crystal	space group	case	functional	remark	average electron effective mass [m_0]
Al4Mg4CaSrN8	P1	-	LDA	-	0.30
TiSr4Ba2O8	I4/mmm	-	PBEsol	-	0.56
Al2S2Se	C2/m	-	TASK	-	0.61
IrPS3Se	C2/m	-	r2SCAN+D3(BJ)	doubtful	0.78
CdAt2	R-3m	-	HSE06+D3	-	0.15
PbSi2Ge3	C2221	-	r2SCAN	doubtful: the gap is so narrow that the bands may be inverted	0.15
Mg2CuInS4	I-42m	-	r2SCAN+D4	-	0.23
SrGeF6	R-3m	-	optB88-vdW	-	0.63
ZrHf3S2Se6	Pm	-	TPSS	-	0.47
Zn2MgHgTe4	Pm	-	WC	-	0.07
Sc2O2ClBr	Pmm2	-	HISS	doubtful	1.70
Al3GaInSb5	Cm	-	BEEF-vdW	doubtful	0.05
MgCaP2Se6	R3	-	vdW-DF-cx	-	0.74
NaLi2Lu3Rh3Sb3	Imm2	-	r2SCAN	doubtful: two programs disagree under PBEsol	0.32
TlNO2	P3121	-	MGGAC	-	0.97
SiSbSe3	R-3	sheet, 1 layer	r2SCAN+D3(BJ)	-	0.18
InSb3S2Te4	P1	-	rVV10	doubtful: the gap is so narrow that the bands may be inverted	0.27
Pb6MgS7	C2/m	-	optB86b-vdW	-	0.21
AgYOSe	R-3m	-	PBEsol	-	0.29
ZnAg2SiS4	Fmm2	-	LDA	-	0.19
AlCl3	R-3	sheet, 2-layer	r2SCAN+D3(BJ)	-	1.42
Bi2BaLi4	R-3m	-	r2SCAN	-	0.39
Pb3S2Se	Immm	-	LAK	doubtful	0.20
HgCd4S2Te2Se	Cm	-	r2SCAN	-	0.08